harmonic transition-state theory on rev-vdW-DF2 gives the loss of one H atom from adsorbed CHCH₂CHC to the Ru(0001) surface, leaving CCH₂CHC* and H* (remark: this method missed its lab check on barriers) a 200 °C forward rate constant, log10(k/s⁻¹) of 11.7, a 300 °C forward rate constant, log10(k/s⁻¹) of 12.0, a 400 °C forward rate constant, log10(k/s⁻¹) of 12.2 and a log10 of the reverse rate coefficient in s⁻¹ per surface site at 300 °C, for unit coverages of the reacting species of 7.4.

harmonic transition-state theory on r2SCAN+rVV10//rev-vdW-DF2 predicts that the loss of one Br atom from adsorbed MoOBr₂ to the Mo(111) surface, leaving MoOBr* and Br* (remark: the same calculation in rev-vdW-DF2 missed its lab check on barriers; the saddle has no imaginary mode on a rigid slab) has a 200 °C forward rate constant, log10(k/s⁻¹) of 11.0, a 300 °C forward rate constant, log10(k/s⁻¹) of 11.3, a 400 °C forward rate constant, log10(k/s⁻¹) of 11.5 and a log10 of the reverse rate coefficient in s⁻¹ per surface site at 300 °C, for unit coverages of the reacting species of 7.9.

harmonic transition-state theory on optB88-vdW//rev-vdW-DF2 predicts that C6* (chain) → CCCC* + C2* on Rh(211) (chain-C6: a chain of bare carbon atoms) (remark: the same calculation in rev-vdW-DF2 missed its lab check on barriers) has a 200 °C forward rate constant, log10(k/s⁻¹) of 3.5, a 300 °C forward rate constant, log10(k/s⁻¹) of 5.3, a 400 °C forward rate constant, log10(k/s⁻¹) of 6.5 and a log10 of the reverse rate coefficient in s⁻¹ per surface site at 300 °C, for unit coverages of the reacting species of -1.2.